Computed values

BaFe2Al9 [#191], neutral interstitial oxygen, 24-atom simulation cell, with respect to the elemental phases; DFT (PBEsol); E_f: -1.34 eV
B2 ScRh, (110) surface plane, 6.8 Å thin film; MACE-MPA-0 (machine-learned potential); E_surf: 1.54 J m⁻²
TiTaSi2 [#71], (010) surface plane, 9.1 Å thin film; DFT-LDA; DOS near EF (about ±0.2 eV): 0.650 states/eV per atom
CdZn3Sn2O8 [Imm2]; HSE06@PBE; calculated widest gap in the density of states around EF: 2.561 eV; calculated E_LUMO − E_HOMO: 2.561 eV